Calculated properties

## orthorhombic BeO3Zn2 (space group Imm2, #44), Cl_O, Wyckoff 2b, (x, y, z) = (0, 0.5, 0.3)
HSE06 hybrid DFT results
ε(+/0) − E_v: 3.52 eV
E_c − ε(+/0): 0.06 eV